First-principles data

Co$_{5}$Ge$_{7}$ (I4mm); r2SCAN; real part of the dielectric constant at a wavelength of 633 nm 10; imaginary relative permittivity (2nk) at 633 nm 19
LiCaGe (Pnma); r2SCAN; real part of the dielectric constant at a wavelength of 633 nm 2.0; imaginary relative permittivity (2nk) at 633 nm 5.2
BaRhSn4 (Cmcm); r2SCAN; real part of the dielectric constant at a wavelength of 633 nm -8.0; imaginary relative permittivity (2nk) at 633 nm 19
Ba$_{2}$AuZn (P4/mmm); r2SCAN; real part of the dielectric constant at a wavelength of 633 nm -2.7; imaginary relative permittivity (2nk) at 633 nm 6.2
Na$_{2}$Sr$_{2}$Zn (I4/mmm); r2SCAN; real part of the dielectric constant at a wavelength of 633 nm -9.1; imaginary relative permittivity (2nk) at 633 nm 4.3
PdAg$_{2}$F (P4/mmm); r2SCAN; real part of the dielectric constant at a wavelength of 633 nm 2.4; imaginary relative permittivity (2nk) at 633 nm 9.9
YAuSb$_{2}$ (P4/nmm); r2SCAN; real part of the dielectric constant at a wavelength of 633 nm 3.5; imaginary relative permittivity (2nk) at 633 nm 25
Au$_{4}$In$_{3}$Sb (Pmm2); r2SCAN; real part of the dielectric constant at a wavelength of 633 nm -26; imaginary relative permittivity (2nk) at 633 nm 21
Y$_{6}$Pd$_{2}$Au (Immm); r2SCAN; real part of the dielectric constant at a wavelength of 633 nm -4.6; imaginary relative permittivity (2nk) at 633 nm 20
Rh3Ga (Pmmn); r2SCAN; real part of the dielectric constant at a wavelength of 633 nm -10; imaginary relative permittivity (2nk) at 633 nm 32
Pt$_{9}$Zn$_{2}$Sn (P4/mmm); r2SCAN; real part of the dielectric constant at a wavelength of 633 nm 3.1; imaginary relative permittivity (2nk) at 633 nm 39
LaRh2Ga2 (P4/nmm); r2SCAN; real part of the dielectric constant at a wavelength of 633 nm 0.71; imaginary relative permittivity (2nk) at 633 nm 19